Computed values

Calculations on BaSrPd [#12] with r2SCAN+rVV10 yield a reflectance at 450 nm of 38 %, a reflectance at 550 nm of 42 %, a reflectance at 633 nm of 48 % and a reflectance at 650 nm of 50 %.
With DFT (r2SCAN), we obtain for MgHfCoPt [#216] a reflectance at 450 nm of 46 %, a reflectance at 550 nm of 50 %, a reflectance at 633 nm of 48 % and a reflectance at 650 nm of 49 %.
With r2SCAN+rVV10, we obtain for Th2Ga2Te [R-3m] a reflectance at 450 nm of 42 %, a reflectance at 550 nm of 44 %, a reflectance at 633 nm of 48 % and a reflectance at 650 nm of 50 %.
Calculations on Y3MgPd8 [#160] with DFT (r2SCAN) yield a reflectance at 450 nm of 54 %, a reflectance at 550 nm of 60 %, a reflectance at 633 nm of 57 % and a reflectance at 650 nm of 56 %.